DFT results

According to r2SCAN meta-GGA, SrRhCuSb2 (P4/nmm) has an unscreened free-carrier plasma energy ħω_p of 4.36 eV, a lowest of the three principal unscreened plasma energies of 2.82 eV, an energy of the lowest plasmon mode of 14.30 eV, a plasmonic quality factor −ε_1/ε_2 at 633 nm of 0.39, a solar absorptance of an opaque sample of 46 % and a visible light transmittance of a 10 nm film of 57 %.

According to r2SCAN meta-GGA, Y4SiS3 (I4/mmm) has an unscreened free-carrier plasma energy ħω_p of 4.57 eV, a lowest of the three principal unscreened plasma energies of 4.04 eV, an energy of the lowest plasmon mode of 17.13 eV, a solar absorptance of an opaque sample of 53 %, a visible light transmittance of a 10 nm film of 54 % and a width of the energy range where the principal components of Re ε differ in sign of 0.00 eV.

According to r2SCAN meta-GGA, SnGa3Pd12 (P4/mmm) has an unscreened free-carrier plasma energy ħω_p of 4.05 eV, a lowest of the three principal unscreened plasma energies of 3.70 eV, a plasmonic quality factor −ε_1/ε_2 at 633 nm of 0.22, a solar absorptance of an opaque sample of 38 %, a visible light transmittance of a 10 nm film of 15 % and a width of the energy range where the principal components of Re ε differ in sign of 0.00 eV.

According to r2SCAN meta-GGA, Sc3Ni4B4C3 (I4/mmm) has an unscreened free-carrier plasma energy ħω_p of 2.77 eV, a lowest of the three principal unscreened plasma energies of 2.35 eV, an energy of the lowest plasmon mode of 13.03 eV, a solar absorptance of an opaque sample of 47 %, a visible light transmittance of a 10 nm film of 24 % and a width of the energy range where the principal components of Re ε differ in sign of 0.00 eV.

According to r2SCAN meta-GGA, Pd2Fe (P-3m1) has an unscreened free-carrier plasma energy ħω_p of 6.65 eV, a lowest of the three principal unscreened plasma energies of 5.36 eV, a plasmonic quality factor −ε_1/ε_2 at 633 nm of 0.29, a solar absorptance of an opaque sample of 33 %, a visible light transmittance of a 10 nm film of 22 % and a width of the energy range where the principal components of Re ε differ in sign of 0.00 eV.

At the r2SCAN meta-GGA level, ZnFe4Ti3 (P4/mmm) shows an unscreened free-carrier plasma energy ħω_p of 4.34 eV, an energy of the lowest plasmon mode of 15.21 eV, a solar absorptance of an opaque sample of 42 %, a visible light transmittance of a 10 nm film of 25 %, a width of the energy range where the principal components of Re ε differ in sign of 0.00 eV and a mean imaginary dielectric constant ε₂ due to interband transitions at wavelengths of 800 to 2500 nm of 39.

According to r2SCAN meta-GGA, ordered BaIn0.5Ga1.5 (Cm) has an unscreened free-carrier plasma energy ħω_p of 2.25 eV, a lowest of the three principal unscreened plasma energies of 1.82 eV, an energy of the lowest plasmon mode of 11.00 eV, a solar absorptance of an opaque sample of 43 %, a visible light transmittance of a 10 nm film of 15 % and a width of the energy range where the principal components of Re ε differ in sign of 0.00 eV.

At the r2SCAN meta-GGA level, Ga2PtIrSr (P4/nmm) shows an unscreened free-carrier plasma energy ħω_p of 4.30 eV, a lowest of the three principal unscreened plasma energies of 3.43 eV, an energy of the lowest plasmon mode of 13.05 eV, a plasmonic quality factor −ε_1/ε_2 at 633 nm of 0.39, a solar absorptance of an opaque sample of 37 % and a visible light transmittance of a 10 nm film of 30 %.

According to r2SCAN meta-GGA, AlZnCu6Sr2 (C2/m) has an unscreened free-carrier plasma energy ħω_p of 4.10 eV, a lowest of the three principal unscreened plasma energies of 3.39 eV, an energy of the lowest plasmon mode of 10.86 eV, a plasmonic quality factor −ε_1/ε_2 at 633 nm of 0.99, a solar absorptance of an opaque sample of 29 % and a visible light transmittance of a 10 nm film of 37 %.

At the r2SCAN meta-GGA level, CuHf2Ge2 (C2/m) shows an unscreened free-carrier plasma energy ħω_p of 3.50 eV, a lowest of the three principal unscreened plasma energies of 3.14 eV, an energy of the lowest plasmon mode of 17.68 eV, a solar absorptance of an opaque sample of 48 %, a visible light transmittance of a 10 nm film of 24 % and a width of the energy range where the principal components of Re ε differ in sign of 0.00 eV.

At the r2SCAN meta-GGA level, IrLaBN (P4/nmm) shows an unscreened free-carrier plasma energy ħω_p of 3.40 eV, a lowest of the three principal unscreened plasma energies of 3.24 eV, an energy of the lowest plasmon mode of 14.71 eV, a solar absorptance of an opaque sample of 59 %, a visible light transmittance of a 10 nm film of 35 % and a width of the energy range where the principal components of Re ε differ in sign of 0.00 eV.

At the r2SCAN meta-GGA level, In4PdCa5 (P4/mmm) shows an unscreened free-carrier plasma energy ħω_p of 5.76 eV, a lowest of the three principal unscreened plasma energies of 5.39 eV, an energy of the lowest plasmon mode of 10.64 eV, a plasmonic quality factor −ε_1/ε_2 at 633 nm of 1.1, a solar absorptance of an opaque sample of 32 % and a visible light transmittance of a 10 nm film of 42 %.

At the r2SCAN meta-GGA level, GaZn2Hf2 (C2/m) shows an unscreened free-carrier plasma energy ħω_p of 3.37 eV, a lowest of the three principal unscreened plasma energies of 2.95 eV, an energy of the lowest plasmon mode of 15.41 eV, a solar absorptance of an opaque sample of 45 %, a visible light transmittance of a 10 nm film of 28 % and a width of the energy range where the principal components of Re ε differ in sign of 0.00 eV.

According to r2SCAN meta-GGA, Ag5Pt2La4 (P2/m) has an unscreened free-carrier plasma energy ħω_p of 3.10 eV, a lowest of the three principal unscreened plasma energies of 2.76 eV, an energy of the lowest plasmon mode of 10.65 eV, a plasmonic quality factor −ε_1/ε_2 at 633 nm of 0.46, a solar absorptance of an opaque sample of 42 % and a visible light transmittance of a 10 nm film of 40 %.

According to r2SCAN meta-GGA, GaPd2Ba2 (C2/c) has an unscreened free-carrier plasma energy ħω_p of 2.32 eV, a lowest of the three principal unscreened plasma energies of 1.59 eV, an energy of the lowest plasmon mode of 7.15 eV, a plasmonic quality factor −ε_1/ε_2 at 633 nm of 0.25, a solar absorptance of an opaque sample of 45 % and a visible light transmittance of a 10 nm film of 36 %.

At the r2SCAN meta-GGA level, Zn5La6Ca (Cmmm) shows an unscreened free-carrier plasma energy ħω_p of 2.33 eV, a lowest of the three principal unscreened plasma energies of 2.16 eV, an energy of the lowest plasmon mode of 11.46 eV, a plasmonic quality factor −ε_1/ε_2 at 633 nm of 0.46, a solar absorptance of an opaque sample of 36 % and a visible light transmittance of a 10 nm film of 25 %.

At the r2SCAN meta-GGA level, Sr2Ag4In3Al (P-4m2) shows an unscreened free-carrier plasma energy ħω_p of 5.61 eV, a lowest of the three principal unscreened plasma energies of 4.65 eV, an energy of the lowest plasmon mode of 9.65 eV, a plasmonic quality factor −ε_1/ε_2 at 633 nm of 1.5, a solar absorptance of an opaque sample of 27 % and a visible light transmittance of a 10 nm film of 41 %.

At the r2SCAN meta-GGA level, ZnPd2Hf (Fm-3m) shows an unscreened free-carrier plasma energy ħω_p of 5.69 eV, an energy of the lowest plasmon mode of 12.89 eV, a plasmonic quality factor −ε_1/ε_2 at 633 nm of 0.62, a solar absorptance of an opaque sample of 37 %, a visible light transmittance of a 10 nm film of 55 % and a mean imaginary dielectric constant ε₂ due to interband transitions at wavelengths of 800 to 2500 nm of 35.

At the r2SCAN meta-GGA level, ZnZr6N (P-1) shows an unscreened free-carrier plasma energy ħω_p of 2.57 eV, a lowest of the three principal unscreened plasma energies of 2.11 eV, an energy of the lowest plasmon mode of 15.62 eV, a solar absorptance of an opaque sample of 42 %, a visible light transmittance of a 10 nm film of 21 % and a width of the energy range where the principal components of Re ε differ in sign of 0.00 eV.

At the r2SCAN meta-GGA level, In7Te (Fm-3m) shows an unscreened free-carrier plasma energy ħω_p of 5.66 eV, an energy of the lowest plasmon mode of 11.51 eV, a plasmonic quality factor −ε_1/ε_2 at 633 nm of 0.72, a solar absorptance of an opaque sample of 22 %, a visible light transmittance of a 10 nm film of 13 % and a mean imaginary dielectric constant ε₂ due to interband transitions at wavelengths of 800 to 2500 nm of 77.

At the r2SCAN meta-GGA level, BiPbPd2 (Cm) shows an unscreened free-carrier plasma energy ħω_p of 4.09 eV, a lowest of the three principal unscreened plasma energies of 3.43 eV, an energy of the lowest plasmon mode of 10.76 eV, a plasmonic quality factor −ε_1/ε_2 at 633 nm of 0.39, a solar absorptance of an opaque sample of 33 % and a visible light transmittance of a 10 nm film of 18 %.

According to r2SCAN meta-GGA, Zn2Pt5Pd4 (C2/m) has an unscreened free-carrier plasma energy ħω_p of 4.26 eV, a lowest of the three principal unscreened plasma energies of 3.19 eV, a plasmonic quality factor −ε_1/ε_2 at 633 nm of 0.70, a solar absorptance of an opaque sample of 28 %, a visible light transmittance of a 10 nm film of 22 % and a width of the energy range where the principal components of Re ε differ in sign of 0.00 eV.

At the r²SCAN+U level, rutile MoO2 shows an unscreened free-carrier plasma energy ħω_p of 2.21 eV, a lowest of the three principal unscreened plasma energies of 1.69 eV, a solar absorptance of an opaque sample of 71 %, a visible light transmittance of a 10 nm film of 78 %, a width of the energy range where the principal components of Re ε differ in sign of 0.00 eV and a mean imaginary dielectric constant ε₂ due to interband transitions at wavelengths of 800 to 2500 nm of 8.8.

At the r2SCAN meta-GGA level, Al11IrLa (C2/m) shows an unscreened free-carrier plasma energy ħω_p of 5.39 eV, a lowest of the three principal unscreened plasma energies of 4.36 eV, an energy of the lowest plasmon mode of 15.51 eV, a plasmonic quality factor −ε_1/ε_2 at 633 nm of 0.70, a solar absorptance of an opaque sample of 25 % and a visible light transmittance of a 10 nm film of 14 %.

According to r2SCAN meta-GGA, Co3TbB2 (P6/mmm) has an unscreened free-carrier plasma energy ħω_p of 3.04 eV, an energy of the lowest plasmon mode of 13.79 eV, a plasmonic quality factor −ε_1/ε_2 at 633 nm of 0.01, a solar absorptance of an opaque sample of 44 %, a visible light transmittance of a 10 nm film of 24 % and a mean imaginary dielectric constant ε₂ due to interband transitions at wavelengths of 800 to 2500 nm of 34.

At the r2SCAN meta-GGA level, ordered Zr0.5Ti0.5Fe2 (F-43m) shows an unscreened free-carrier plasma energy ħω_p of 3.89 eV, an energy of the lowest plasmon mode of 9.35 eV, a plasmonic quality factor −ε_1/ε_2 at 633 nm of 0.08, a solar absorptance of an opaque sample of 40 %, a visible light transmittance of a 10 nm film of 17 % and a mean imaginary dielectric constant ε₂ due to interband transitions at wavelengths of 800 to 2500 nm of 36.

At the r2SCAN meta-GGA level, Pt2Pd4La (I4/mmm) shows an unscreened free-carrier plasma energy ħω_p of 4.99 eV, a lowest of the three principal unscreened plasma energies of 4.45 eV, an energy of the lowest plasmon mode of 23.55 eV, a plasmonic quality factor −ε_1/ε_2 at 633 nm of 0.13, a solar absorptance of an opaque sample of 39 % and a visible light transmittance of a 10 nm film of 26 %.

At the r2SCAN meta-GGA level, WVSi4 (C2/m) shows an unscreened free-carrier plasma energy ħω_p of 3.87 eV, a lowest of the three principal unscreened plasma energies of 3.01 eV, an energy of the lowest plasmon mode of 21.58 eV, a solar absorptance of an opaque sample of 55 %, a visible light transmittance of a 10 nm film of 25 % and a width of the energy range where the principal components of Re ε differ in sign of 0.00 eV.

At the r2SCAN meta-GGA level, GaPt4Sc2Si (Amm2) shows an unscreened free-carrier plasma energy ħω_p of 3.65 eV, a lowest of the three principal unscreened plasma energies of 2.53 eV, an energy of the lowest plasmon mode of 13.85 eV, a solar absorptance of an opaque sample of 50 %, a visible light transmittance of a 10 nm film of 23 % and a width of the energy range where the principal components of Re ε differ in sign of 0.00 eV.

According to r2SCAN meta-GGA, GaZr2P (P21/m) has an unscreened free-carrier plasma energy ħω_p of 3.36 eV, a lowest of the three principal unscreened plasma energies of 2.99 eV, an energy of the lowest plasmon mode of 17.74 eV, a solar absorptance of an opaque sample of 45 %, a visible light transmittance of a 10 nm film of 25 % and a width of the energy range where the principal components of Re ε differ in sign of 0.00 eV.

At the r2SCAN meta-GGA level, Sn7Zr10 (P-31m) shows an unscreened free-carrier plasma energy ħω_p of 2.21 eV, a lowest of the three principal unscreened plasma energies of 1.64 eV, an energy of the lowest plasmon mode of 16.11 eV, a solar absorptance of an opaque sample of 49 %, a visible light transmittance of a 10 nm film of 29 % and a width of the energy range where the principal components of Re ε differ in sign of 0.00 eV.

According to r2SCAN meta-GGA, La2Ir3PdSb4 (P-4m2) has an unscreened free-carrier plasma energy ħω_p of 3.65 eV, a lowest of the three principal unscreened plasma energies of 2.51 eV, an energy of the lowest plasmon mode of 15.63 eV, a solar absorptance of an opaque sample of 49 %, a visible light transmittance of a 10 nm film of 37 % and a width of the energy range where the principal components of Re ε differ in sign of 0.00 eV.